According to PET-OMat-S (machine-learned potential), Al_Co in AgNiCo2 (I4/mmm, No. 139) (1/18 substitution) has an energy of substitution of -1.36 eV.

According to DFT (PBEsol), the (110) facet of IrRuMnNb (F-43m, No. 216) (6.5 Å thick film) has a γ_surf of 2.48 J m-2.

At the hybrid DFT (HSE06) level, the (100) surface of VRu4Ge3 (I4/mmm) (6.3 Å film) (remark: doubtful: it includes the strain energy of another functional's geometry) shows a γ_surf of 1.81 J m-2.

According to DFT (PBEsol), Tl2MnSnBr6 (R-3) has an E_form of -0.87 eV atom⁻¹.